Q: What does optB88-vdW on rev-vdW-DF2 geometries give for an ordered monolayer of the amine C4H11N (R-NH2 → RNH2*, R = butyl) on bare Cu(100) (4.51 molecules per nm², 2 per cell) (remark: not checked against measurements; noisy by about 0.05 eV)?
A: The bare-substrate work function is 4.83 eV.

Task: estimate the rev-vdW-DF2 result for an ordered monolayer of the carboxylic acid C19H38O2 (R-COOH → RCOO* + ½ H2, R = octadecyl) on bare (110)-oriented tungsten surface (3.54 molecules per nm², 1 per cell) (remark: not checked against measurements).
Answer: bare-substrate work function 5.07 eV